First-principles data

crystal, space group, system, functional, remark, result
Ag3SBr, No. 146, -, GGA-PBEsol, doubtful, directional harmonic mean hole mass ⟨1/mh*⟩⁻¹ 1.056 m_0
ZrGe3O8, No. 21, +0.5% biaxial strain in the (001) plane, HSE06@PBE, -, computed lowest direct bandgap 3.899 eV
ordered Ge1.5Si1.5N4, No. 6, -1.5% uniaxial strain along [010], GGA-PBEsol, doubtful, directional harmonic mean hole mass ⟨1/mh*⟩⁻¹ 5.834 m_0
ScNbO4, No. 65, -, SevenNet-l3i5 (machine-learned potential), -, lowest optical phonon frequency at Γ (imaginary shown as negative) -140.9 cm⁻¹
MgZnSSe, No. 156, -, GGA-PBEsol, -, E_form -1.03 eV atom⁻¹
Ga3AlN2As2, No. 8, -, GGA-PBE, -, atomic volume 17.1 Å³ per atom
RbAgGeF6, No. 156, +1.6% uniaxial strain along [0001], GGA-PBE, -, average transverse strain -0.243 %
Pb4Sn3Se7, No. 166, R-3m order with 29% unlike pairs, MACE-MPA-0 (machine-learned potential), -, atomic volume 29.1 Å³ per atom
ScAlIn2O6, R3, -1.5% uniaxial strain along [0001], GGA-PBE, -, average electron effective mass 0.32 m_0
BaTl2, P6/mmm, -, SCAN, doubtful: it includes the strain energy of another functional's geometry, E_form -0.50 eV atom⁻¹
Co4NiGe10, No. 139, -, GGA-PBE, -, atomic volume 15.6 Å³ per atom
Sr2ZrSnO6, No. 53, -, vdW-DF2, -, computed Eg 1.72 eV